Computed values

[r2SCAN+rVV10] tetragonal As4BeCdSi2 (space group I-4, no. 82): crystal elongation from the Wulff construction = 1.15, equilibrium morphology flatness = 1, average surface energy of the equilibrium crystal shape = 0.89 J m⁻², formation energy of a 5-nanometer particle = -0.049 eV/atom, Wadell sphericity of the Wulff polyhedron = 0.94
[r2SCAN] hexagonal Mg2Pt3Sc3 (space group P63/mcm, no. 193): crystal elongation from the Wulff construction = 1, equilibrium morphology flatness = 1.17, largest {hkl} Wulff area fraction = 34 %, average surface energy of the equilibrium crystal shape = 1.29 J m⁻², formation energy of a 5-nanometer particle = -0.854 eV/atom, Wadell sphericity of the Wulff polyhedron = 0.96
[r2SCAN] monoclinic C5Nb6: crystal elongation from the Wulff construction = 1.04, equilibrium morphology flatness = 1, largest {hkl} Wulff area fraction = 67 %, average surface energy of the equilibrium crystal shape = 1.94 J m⁻², formation energy of a 5-nanometer particle = -0.482 eV/atom, Wadell sphericity of the Wulff polyhedron = 0.81
[r2SCAN+rVV10] cubic Ba4Te3 (space group I-43d, no. 220): crystal elongation from the Wulff construction = 1, equilibrium morphology flatness = 1, average surface energy of the equilibrium crystal shape = 0.49 J m⁻², formation energy of a 5-nanometer particle = -1.581 eV/atom, Wadell sphericity of the Wulff polyhedron = 0.98
[r2SCAN] hexagonal BrC8Sc6Ta3 (space group P63/mmc, no. 194): crystal elongation from the Wulff construction = 1, largest {hkl} Wulff area fraction = 81 %, average surface energy of the equilibrium crystal shape = 0.78 J m⁻²
[r2SCAN] cubic Ga4Mn (space group Im-3m, no. 229) (remark: with most of the surface rearranged): crystal elongation from the Wulff construction = 1, equilibrium morphology flatness = 1, average surface energy of the equilibrium crystal shape = 1.16 J m⁻², formation energy of a 5-nanometer particle = 0.017 eV/atom
[r2SCAN] monoclinic Ge6KN10Si2Te4Zr30 (space group P2/m, no. 10): crystal elongation from the Wulff construction = 1.03, equilibrium morphology flatness = 13.21, largest {hkl} Wulff area fraction = 88 %, average surface energy of the equilibrium crystal shape = 0.31 J m⁻², Wadell sphericity of the Wulff polyhedron = 0.37
[r2SCAN] monoclinic AsS3Sc6 (space group P21/m, no. 11): crystal elongation from the Wulff construction = 1, equilibrium morphology flatness = 1.01, largest {hkl} Wulff area fraction = 20 %, average surface energy of the equilibrium crystal shape = 1.01 J m⁻², formation energy of a 5-nanometer particle = -1.408 eV/atom, Wadell sphericity of the Wulff polyhedron = 0.92